Simulation summary

r2SCAN run on cubic Sc6Ga2N (Fm-3m) finished: ρ_calc = 4.16 g/cm^3, signed distance to the hull of all other phases (positive above) = 67 meV per atom, E_coh = 4.68 eV atom⁻¹, DOS(E_F) = 0.88 per eV per atom
PBEsol run on cubic Fe3Co4In (Im-3m) finished: ρ_calc = 9.01 g/cm^3, signed distance to the hull of all other phases (positive above) = 125 meV per atom, DOS(E_F) = 0.51 per eV per atom
r2SCAN+rVV10 run on Be3Bi2P4 (P1) finished: ρ_calc = 5.25 g/cm^3, signed distance to the hull of all other phases (positive above) = 55 meV per atom, E_coh = 3.67 eV atom⁻¹, DOS(E_F) = 0.04 per eV per atom
r2SCAN run on orthorhombic Y2Zr2O7 (yttrium zirconate) (Amm2) finished: ρ_calc = 5.58 g/cm^3, signed distance to the hull of all other phases (positive above) = 113 meV per atom, E_coh = 7.31 eV atom⁻¹
r2SCAN run on RuSi2 (P4/mmm) finished: ρ_calc = 6.10 g/cm^3, E_coh = 5.62 eV atom⁻¹, DOS(E_F) = 0.246 per eV per atom
r2SCAN run on tetragonal Fe6GaGe (P4/mmm) finished: ρ_calc = 8.19 g/cm^3, signed distance to the hull of all other phases (positive above) = 49 meV per atom, E_coh = 4.39 eV atom⁻¹, DOS(E_F) = 0.54 per eV per atom
r2SCAN run on tetragonal Th4Mn2Ni8Be3Si3As4N4 (I4/mmm) finished: ρ_calc = 7.95 g/cm^3, signed distance to the hull of all other phases (positive above) = 203 meV per atom, E_coh = 5.26 eV atom⁻¹, DOS(E_F) = 0.30 per eV per atom
r2SCAN run on monoclinic In3SbS4 (P2_1/m) finished: ρ_calc = 4.71 g/cm^3, signed distance to the hull of all other phases (positive above) = 22 meV per atom, E_coh = 3.34 eV atom⁻¹
r2SCAN+rVV10 run on FePb2Sb (P-1) finished: ρ_calc = 8.93 g/cm^3, signed distance to the hull of all other phases (positive above) = 62 meV per atom, E_coh = 3.45 eV atom⁻¹, DOS(E_F) = 0.38 per eV per atom
r2SCAN+rVV10 run on AgCo2InTe6 (Cm) finished: ρ_calc = 7.20 g/cm^3, signed distance to the hull of all other phases (positive above) = 140 meV per atom, E_coh = 3.19 eV atom⁻¹, DOS(E_F) = 0.21 per eV per atom
r2SCAN run on NaLiCdGe (Pnma) finished: ρ_calc = 4.24 g/cm^3, signed distance to the hull of all other phases (positive above) = 12 meV per atom, E_coh = 2.16 eV atom⁻¹, DOS(E_F) = 0.07 per eV per atom
r2SCAN+rVV10 run on trigonal MnAuNbS4 (P-3m1) finished: ρ_calc = 6.03 g/cm^3, signed distance to the hull of all other phases (positive above) = 22 meV per atom, E_coh = 4.63 eV atom⁻¹, DOS(E_F) = 0.34 per eV per atom